Calculated properties

C in Ia-3 (-2.4% biaxial strain in the (110) plane) was studied in LDA, where its calculated E$_{gap}$ equals 2.30 eV. Experiment gives unstrained C (diamond, Fd-3m) a band gap of 5.33 eV.
GaSbSe$_2$Te in R3m, No. 160 was studied in r2SCAN+rVV10, where its atomic volume equals 26.6 Å³/atom.
Within PBE, GeSi3C3Sn in P3m1 (+2.4% biaxial strain in the (11-20) plane, other dimensions held) is found to have a mean distance to the closest neighbouring atom of 2.027 Å, a shortest Sn nearest-neighbour distance of 2.151 Å and a longest center-to-vertex distance in the Sn coordination polyhedron of 2.303 Å.
Within vdW-DF-C09, rhombohedral antimony in R$\bar{3}$m, No. 166 is found to have a calculated E$_{gap}$ of 0.00 eV. As measured, Sb (amorphous) has a band gap of 0.1 eV.
Within CHGNet 0.3.0+D3(BJ) (machine-learned potential), Ge$_2$MgN$_4$Pb in Cm, No. 8 is found to have an atomic volume of 13.6 Å³/atom.
berndtite (tin disulfide) in P$\bar{3}$m1, No. 164 (-1.6% biaxial strain in the (0001) plane) was studied in HSE06, where its calculated E$_g$ (direct) equals 2.691 eV. In experiments on unstrained SnS2 (CdI2 type, P-3m1), the smallest direct gap is 2.88 eV (single crystal, forbidden direct transitions, optical absorption).
Within PBE+U, F$_6$NiPd$_2$ in Cmce, No. 64 is found to have an atomic volume of 14.2 Å³/atom.
CdMg$_2$SeTe$_2$ in P3m1, No. 156 was studied in r2SCAN, where its bulk modulus equals 42 GPa.
CoMn$_7$Na$_4$O$_{16}$ in P2/m, No. 10 was studied in PBE+U, where its maximum spin magnetic moment on a single atom equals 3.950 Bohr magnetons.
Within PBEsol, MnNi$_6$Pd in P4/mmm, No. 123 is found to have an atomic volume of 11.2 Å³/atom.
Cu$_4$SSe in Amm2, No. 38 was studied in SevenNet-l3i5 (machine-learned potential), where its atomic volume equals 17.5 Å³/atom.
Within SevenNet-l3i5 (machine-learned potential), Co$_3$RhRu$_4$ in Pmm2, No. 25 (+2% biaxial strain in the (001) plane) is found to have an energy difference ΔE with respect to the unstrained lattice of 9.547 meV/atom and an avg. in-plane stress (+ = tension) of 5.799 GPa.
Within HSE06, LiGaC in F-43m is found to have a calculated E$_g$ (direct) of 2.636 eV.
Within MACE-MPA-0 (machine-learned potential), CeTi₂Ge₂Sb in P4mm is found to have an E$_f$ of -0.44 eV/atom.
Cu$_2$ScTi in Pmm2, No. 25 was studied in PBEsol, where its E$_f$ equals -0.14 eV/atom.
Ge$_2$O$_6$TiZr in Pmm2, No. 25 (at 12 GPa) was studied in PBEsol, where its unit cell dimension a equals 3.760 Å, its b-axis lattice constant equals 7.472 Å, its cell length c equals 4.192 Å, its mass density equals 5.363 g/cm³, its mean distance to the closest neighbouring atom equals 1.924 Å and its shortest Ti nearest-neighbour distance equals 1.719 Å.
BaSnO2Cl2 in P4mm was studied in PBE (remark: doubtful: it includes the strain energy of another functional's geometry), where its E$_f$ equals -1.64 eV/atom.
Within PBE, BaCdOS in R3m, No. 160 is found to have a calculated E$_{gap}$ of 1.60 eV.
Cs4Sn3S3 in Fmm2 was studied in r2SCAN, where its mass density equals 3.944 g/cm³, its mean distance to the closest neighbouring atom equals 2.960 Å, its unit cell dimension a equals 9.969 Å, its b-axis lattice constant equals 10.00 Å, its cell length c equals 16.62 Å and its average distance from the Sn site to its first coordination shell equals 2.688 Å.
AuPdSn$_2$ in P$\bar{3}$m1, No. 164 (+0.75% uniaxial strain along [0001]) was studied in WC, where its average DOS within approximately ±0.2 eV of the Fermi level equals 0.378 states/eV per atom and its mean magnitude of the group velocity on the Fermi surface equals 8.922 10⁵ m/s.
Within PBEsol, B1 silicon carbide (+3.6% uniaxial strain along [111], other dimensions held) is found to have an average DOS within approximately ±0.2 eV of the Fermi level of 0.161 states/eV per atom, a mean magnitude of the group velocity on the Fermi surface of 5.971 10⁵ m/s, an energy difference ΔE with respect to the unstrained lattice of 22.24 meV/atom and a uniaxial stress (tension positive) of 22.63 GPa.
manganese orthotitanate spinel in Fd$\bar{3}$m, No. 227 was studied in WC (remark: not the ground state; doubtful: it includes the strain energy of another functional's geometry), where its E$_f$ equals -2.22 eV/atom. When Mn2TiO4 (tetragonal, P4122) is measured, the formation enthalpy is -1750 kJ/mol (298 K).
Zr3In2Ga3 in P-6m2 was studied in LDA, where its E$_f$ equals -0.35 eV/atom.
tungsten triselenide (WSe$_3$) in P4/mbm, No. 127 (-1.5% biaxial strain in the (001) plane) was studied in PBE+D3(BJ), where its strain perpendicular to the (001) plane equals 0.621 %.
Within LDA, Mg₄SSeTe₂ in P4̄2m is found to have a calculated E$_{gap}$ of 1.72 eV.
Bi$_2$FeO$_6$Sc in R3, No. 146 (-1.2% uniaxial strain along [0001]) was studied in PBEsol (remark: doubtful), where its m$_h$* (harmonic average over directions) equals 3.138 mₑ.
FeGa2Se4 in I-42m was studied in HSE06, where its maximum spin magnetic moment on a single atom equals 3.505 Bohr magnetons.
Within PBE, TiVO4 in I-4m2 is found to have a unit cell dimension a of 3.771 Å, a cell length c of 9.576 Å, a mass density of 3.970 g/cm³ and a mean distance to the closest neighbouring atom of 1.929 Å.
Mg$_2$SSe$_3$Zn$_2$ in P3m1, No. 156 (+1% biaxial strain in the (0001) plane) was studied in PBEsol, where its energy difference ΔE with respect to the unstrained lattice equals 1.375 meV/atom and its avg. in-plane stress (+ = tension) equals 1.015 GPa.
Within PBEsol, AlGa$_3$In$_2$N$_6$ in Cm, No. 8 (+0.75% biaxial strain in the (100) plane) is found to have an atomic volume of 12.7 Å³/atom.
Within PBE, LuO$_3$Y in P3m1, No. 156 (-1% biaxial strain in the (0001) plane) is found to have an atomic volume of 13.3 Å³/atom.
AlInO$_6$Zn$_3$ in R3m, No. 160 (+2% uniaxial strain along [0001], other dimensions held) was studied in r2SCAN, where its softest optical mode frequency at q = 0 (negative if unstable) equals 57.05 cm⁻¹.